With DFT-r2SCAN, we obtain for MnRuSn (space group P4/nmm) a magnetic moment of 0.00 Bohr magnetons per atom.
With DFT-HSE06, we obtain for ScNb3O6 (space group P6_3/mcm) a magnetic moment of 0.00 Bohr magnetons per atom.
With DFT-r2SCAN, we obtain for Mn4GeSi3 (space group P21) a magnetic moment of 1.03 Bohr magnetons per atom.
With DFT-r2SCAN, we obtain for RbHfON (space group Pbca) a magnetic moment of 0.00 Bohr magnetons per atom.
Calculations on PbBi3 (space group C2/m) with r²SCAN+rVV10 yield a magnetic moment of 0.00 Bohr magnetons per atom.
Calculations on L12 LaSn3 with DFT-r2SCAN yield a magnetic moment of 0.00 Bohr magnetons per atom.
Calculations on Ba2AuP (space group P2_1/m) with r²SCAN+rVV10 yield a magnetic moment of 0.00 Bohr magnetons per atom.
With r²SCAN+rVV10, we obtain for HgTiO3 (space group R-3c) a magnetic moment of 0.00 Bohr magnetons per atom.
With r²SCAN+rVV10, we obtain for Li4YZnP3 (space group R3m) a magnetic moment of 0.00 Bohr magnetons per atom.
With B3LYP, we obtain for Zn3BeSe4 (space group P-43m) a magnetic moment of 0.00 Bohr magnetons per atom.
With DFT-r2SCAN, we obtain for TiTaWRe (space group F-43m) a magnetic moment of 0.00 Bohr magnetons per atom.
With r²SCAN+rVV10, we obtain for LaO(O3) (space group Pmn21) (remark: the magnetic order is undecided) a magnetic moment of 0.20 Bohr magnetons per atom.
With r²SCAN+U, we obtain for PbVO3 (space group P21/m) a magnetic moment of 0.00 Bohr magnetons per atom.
With r²SCAN+rVV10, we obtain for K2NaGaSb2 (space group Ibam) a magnetic moment of 0.00 Bohr magnetons per atom.
Calculations on Sc7B10S2 (space group P-6m2) with DFT-r2SCAN yield a magnetic moment of 0.00 Bohr magnetons per atom.
With DFT-r2SCAN, we obtain for TiNb2Ga (space group P4_2/mmc) a magnetic moment of 0.00 Bohr magnetons per atom.
Calculations on Ir5Si3 (space group P4/nmm) with DFT-r2SCAN yield a magnetic moment of 0.00 Bohr magnetons per atom.
Calculations on LaRhS3 (space group Pnma) with r²SCAN+rVV10 yield a magnetic moment of 0.00 Bohr magnetons per atom.
With r²SCAN+rVV10, we obtain for Sr3SbO (space group Pm-3m) a magnetic moment of 0.00 Bohr magnetons per atom.
With DFT-r2SCAN, we obtain for CsLa2ZnTe4I (space group I4/mcm) a magnetic moment of 0.00 Bohr magnetons per atom.
With DFT-r2SCAN, we obtain for ScRu2Ge (space group Fm-3m) a magnetic moment of 0.00 Bohr magnetons per atom.
With DFT-r2SCAN, we obtain for Hf2B2N (space group P6_3/mmc) a magnetic moment of 0.00 Bohr magnetons per atom.
Calculations on Sn2AsP (space group R3m) with DFT-HSE06 yield a magnetic moment of 0.00 Bohr magnetons per atom.
Calculations on NdAsSe (space group Pnma) with r²SCAN+rVV10 (remark: 4f moments left out) yield a magnetic moment of 0.00 Bohr magnetons per atom.